Computed values

We ran DFT-PBE on magnesium tin nitride (MgSnN2) in R3m ([0001] axis strained by +3%, remaining dimensions unchanged) and found that its lowest optical phonon at the zone centre (negative if imaginary) is 123.1 cm⁻¹. We ran MACE-MPA-0 (machine-learned potential) on an isolated sheet of germanium monosulfide (GeS) (biaxial strain ε_∥ = +2%) and found that its lowest optical phonon at the zone centre (negative if imaginary) is 81.06 cm⁻¹. We ran DFT-PBEsol on In2PAs in Pm and found that its lowest optical phonon at the zone centre (negative if imaginary) is 39.97 cm⁻¹. We ran MACE-MPA-0 (machine-learned potential) on AlRuBi2O6 in R-3 and found that its lowest optical phonon at the zone centre (negative if imaginary) is 87.29 cm⁻¹. When TaGa in Cmmm (+1.5% [010] uniaxial strain) is calculated with MACE-MPA-0 (machine-learned potential), the lowest optical phonon at the zone centre (negative if imaginary) is 54.39 cm⁻¹. When Hf2ZrTaN4 in Cmmm is calculated with PET-OMat-S (machine-learned potential), the lowest optical phonon at the zone centre (negative if imaginary) is 86.84 cm⁻¹. When PdPt3Ge2Si2 in Pm is calculated with SevenNet-0 (machine-learned potential), the lowest optical phonon at the zone centre (negative if imaginary) is 21.01 cm⁻¹. When AlAgTa2 in Pmmm is calculated with PET-OMat-S (machine-learned potential), the lowest optical phonon at the zone centre (negative if imaginary) is 54.72 cm⁻¹.